* CdInBr3 (cadmium indium bromide) (Pnma, orthorhombic), (101) face: r²SCAN+rVV10 surface energy per unit area 0.2 J m-2
* CuMn2O6 (P-31m), (0001) surface: r²SCAN+U+rVV10 surface energy per unit area 1.0 J m-2